According to PBE, the (0001) face of Te-I (8.0 Å thick film) has an average nearest-neighbour interatomic distance of 2.745 Å, a slab thickness between the outermost nuclei of 5.196 Å and a minimum atomic pair distance r_min of 2.745 Å.